Computed values

1. Zn4Se3S (space group R3m): Boltzmann equation in r2SCAN+rVV10 share of the lattice thermal conductivity that is tunnelling between modes in r2SCAN with dispersion forces at 300 K 1.63 %, ratio of the best direction's lattice thermal conductivity to the worst's at 300 K by the Boltzmann equation in r2SCAN 1.12, lattice thermal conductivity in its worst direction at 300 K by the Boltzmann equation in r2SCAN 14.90 W/(m K), mean width of the phonons, as a share of their frequency, in r2SCAN with dispersion forces at 300 K 1.4 %, mean lattice thermal conductivity at 300 K by the Boltzmann equation in r2SCAN 16.08 W/(m K)
2. chalcopyrite silver aluminum diselenide (space group I-42d): Boltzmann equation in r2SCAN+rVV10 share of the lattice thermal conductivity that is tunnelling between modes in r2SCAN with dispersion forces at 300 K 19.1 %, ratio of the best direction's lattice thermal conductivity to the worst's at 300 K by the Boltzmann equation in r2SCAN 1.25, lattice thermal conductivity in its worst direction at 300 K by the Boltzmann equation in r2SCAN 0.61 W/(m K), mean width of the phonons, as a share of their frequency, in r2SCAN with dispersion forces at 300 K 4.8 %, mean lattice thermal conductivity at 300 K by the Boltzmann equation in r2SCAN 0.71 W/(m K)
3. CdCu2Se2SiTe2 (space group C2): Boltzmann equation in r2SCAN+rVV10 share of the lattice thermal conductivity that is tunnelling between modes in r2SCAN with dispersion forces at 300 K 2.44 %, ratio of the best direction's lattice thermal conductivity to the worst's at 300 K by the Boltzmann equation in r2SCAN 1.28, lattice thermal conductivity in its worst direction at 300 K by the Boltzmann equation in r2SCAN 2.95 W/(m K), mean width of the phonons, as a share of their frequency, in r2SCAN with dispersion forces at 300 K 2.5 %, mean lattice thermal conductivity at 300 K by the Boltzmann equation in r2SCAN 3.49 W/(m K)
4. CdHgSeTe (space group R3m): Boltzmann equation in r2SCAN+rVV10 share of the lattice thermal conductivity that is tunnelling between modes in r2SCAN with dispersion forces at 300 K 8.32 %, mean width of the phonons, as a share of their frequency, in r2SCAN with dispersion forces at 300 K 7.7 %
5. manganese iron oxide Mn2FeO5 (space group Cmcm): Boltzmann equation in r2SCAN+rVV10 share of the lattice thermal conductivity that is tunnelling between modes in r2SCAN with dispersion forces at 300 K 15.6 %, mean width of the phonons, as a share of their frequency, in r2SCAN with dispersion forces at 300 K 6.0 %
6. Br2Sr2Te (space group P-3m1): Boltzmann equation in r2SCAN+rVV10 share of the lattice thermal conductivity that is tunnelling between modes in r2SCAN with dispersion forces at 300 K 13.95 %, ratio of the best direction's lattice thermal conductivity to the worst's at 300 K by the Boltzmann equation in r2SCAN 1.08, lattice thermal conductivity in its worst direction at 300 K by the Boltzmann equation in r2SCAN 1.10 W/(m K), mean width of the phonons, as a share of their frequency, in r2SCAN with dispersion forces at 300 K 6.6 %, mean lattice thermal conductivity at 300 K by the Boltzmann equation in r2SCAN 1.13 W/(m K)
7. AlGeTe3 (space group P-31m): Boltzmann equation in r2SCAN+rVV10 share of the lattice thermal conductivity that is tunnelling between modes in r2SCAN with dispersion forces at 300 K 3.87 %, ratio of the best direction's lattice thermal conductivity to the worst's at 300 K by the Boltzmann equation in r2SCAN 4.81, lattice thermal conductivity in its worst direction at 300 K by the Boltzmann equation in r2SCAN 1.05 W/(m K), mean width of the phonons, as a share of their frequency, in r2SCAN with dispersion forces at 300 K 2.4 %, mean lattice thermal conductivity at 300 K by the Boltzmann equation in r2SCAN 3.70 W/(m K)
8. In2STe2 (space group Imm2): Boltzmann equation in r2SCAN+rVV10 share of the lattice thermal conductivity that is tunnelling between modes in r2SCAN with dispersion forces at 300 K 1.51 %, ratio of the best direction's lattice thermal conductivity to the worst's at 300 K by the Boltzmann equation in r2SCAN 2.57, lattice thermal conductivity in its worst direction at 300 K by the Boltzmann equation in r2SCAN 1.72 W/(m K), mean width of the phonons, as a share of their frequency, in r2SCAN with dispersion forces at 300 K 2.0 %, mean lattice thermal conductivity at 300 K by the Boltzmann equation in r2SCAN 2.93 W/(m K)
9. ordered BeTe0.75Se0.25 (space group P-4m2): Boltzmann equation in r2SCAN+rVV10 share of the lattice thermal conductivity that is tunnelling between modes in r2SCAN with dispersion forces at 300 K 0.18 %, ratio of the best direction's lattice thermal conductivity to the worst's at 300 K by the Boltzmann equation in r2SCAN 1.42, lattice thermal conductivity in its worst direction at 300 K by the Boltzmann equation in r2SCAN 33.18 W/(m K), mean width of the phonons, as a share of their frequency, in r2SCAN with dispersion forces at 300 K 0.3 %, mean lattice thermal conductivity at 300 K by the Boltzmann equation in r2SCAN 42.36 W/(m K)
10. Sc4SeS5 (space group C2/m): Boltzmann equation in r2SCAN+rVV10 share of the lattice thermal conductivity that is tunnelling between modes in r2SCAN with dispersion forces at 300 K 3.45 %, ratio of the best direction's lattice thermal conductivity to the worst's at 300 K by the Boltzmann equation in r2SCAN 3.06, lattice thermal conductivity in its worst direction at 300 K by the Boltzmann equation in r2SCAN 2.92 W/(m K), mean width of the phonons, as a share of their frequency, in r2SCAN with dispersion forces at 300 K 1.3 %, mean lattice thermal conductivity at 300 K by the Boltzmann equation in r2SCAN 5.61 W/(m K)
11. tetragonal BiOBr (space group P4/nmm): Boltzmann equation in r2SCAN+rVV10 share of the lattice thermal conductivity that is tunnelling between modes in r2SCAN with dispersion forces at 300 K 3.36 %, ratio of the lattice thermal conductivity in r2SCAN with dispersion forces at 300 K in the best direction to that in the worst 5.11, lattice thermal conductivity in r2SCAN with dispersion forces at 300 K in the worst direction 0.96 W/(m K), mean width of the phonons, as a share of their frequency, in r2SCAN with dispersion forces at 300 K 3.2 %, mean lattice thermal conductivity in r2SCAN (with dispersion forces for layers and chains) at 300 K 3.57 W/(m K)
12. MgTe (space group F-43m): Boltzmann equation in r2SCAN+rVV10 share of the lattice thermal conductivity that is tunnelling between modes in r2SCAN with dispersion forces at 300 K 0.73 %, ratio of the best direction's lattice thermal conductivity to the worst's at 300 K by the Boltzmann equation in r2SCAN 1.00, lattice thermal conductivity in its worst direction at 300 K by the Boltzmann equation in r2SCAN 15.24 W/(m K), mean width of the phonons, as a share of their frequency, in r2SCAN with dispersion forces at 300 K 0.8 %, mean lattice thermal conductivity at 300 K by the Boltzmann equation in r2SCAN 15.24 W/(m K)